DFT results

Sn2GeSi (P-4m2), -0.5% biaxial strain in the (001) plane by DFT (PBEsol) => strain perpendicular to the (001) plane 0.469 %
C11b WSi2, -3.6% biaxial strain parallel to (001) by DFT (PBEsol) => strain perpendicular to the (001) plane 1.552 %
tetragonal NaCuS (P4/nmm), +3% biaxial strain parallel to (001) by DFT (PBEsol) => strain perpendicular to the (001) plane -2.545 %
BaPt2S3 (P41212), -1.6% biaxial strain in the (001) plane by DFT (PBE) => strain perpendicular to the (001) plane 1.348 %
PbFCl-type SrFCl, -1.2% biaxial strain parallel to (001) by DFT (PBEsol) => strain perpendicular to the (001) plane 1.325 %
tetragonal YFe4Al8 (I4/mmm), +1.6% biaxial strain parallel to (001) by DFT (PBEsol) => strain perpendicular to the (001) plane -0.596 %
tetragonal K2MnF4 (I4/mmm), +0.5% biaxial strain parallel to (001) by DFT (PBEsol) => strain perpendicular to the (001) plane -0.376 %
tetragonal RuNiAl2 (P4/mmm), +1.6% biaxial strain parallel to (001) by DFT (PBE) => strain perpendicular to the (001) plane -1.115 %
C16 Zr2Ni (I4/mcm), +1% biaxial strain in the (001) plane by DFT (PBE) => strain perpendicular to the (001) plane -1.009 %
tetragonal Pb3ZrTi2O9 (P4mm), -2% biaxial strain parallel to (001) by DFT (PBEsol) => strain perpendicular to the (001) plane 5.044 %
α-AgF2 (Pbca), +3% biaxial strain in the (001) plane by r2SCAN+D3(BJ) => strain perpendicular to the (001) plane -3.817 %
tetragonal Pb9TiO11 (P4), -1.5% biaxial strain parallel to (001) by PBE+D3(BJ) => strain perpendicular to the (001) plane 4.055 %
tetragonal Ni2PCl (P-4m2), +1% biaxial strain parallel to (001) by DFT (PBE) => strain perpendicular to the (001) plane -0.673 %
tetragonal W3Ge2Si4 (I4/mmm), +1.5% biaxial strain parallel to (001) by DFT (PBEsol) => strain perpendicular to the (001) plane -0.555 %
ZrO2 (P42/nmc), +1% biaxial strain in the (001) plane by DFT (PBE) => strain perpendicular to the (001) plane -0.391 %
pre-perovskite PbTiO3, +3% biaxial strain parallel to (001) by DFT (PBEsol) => strain perpendicular to the (001) plane -1.441 %